Calculations on interstitial O in the Rh(100) subsurface (energetically most favourable site 2.15–4.3 Å into the slab, at 1.7 O atoms per square nanometre) with BEEF-vdW on rescaled rev-vdW-DF2 geometries (remark: the same calculation in rev-vdW-DF2 missed its lab check on pure metals) yield an O incorporation energy referenced to gaseous H$_{2}$O minus H$_{2}$ (negative means exothermic) of 3.52 eV and an energy relative to the adsorbed state O* of 3.07 eV.